Calculated properties

[r²SCAN] diffusion of the interstitial B along the Σ9 (221)[1-10] symmetric tilt grain boundary in CsCl-type NiAl (remark: not checked against measurements; some host atoms leave their sites in the lowest form): energy of the defect at the boundary minus that of the same defect in bulk NiAl = -1.97 eV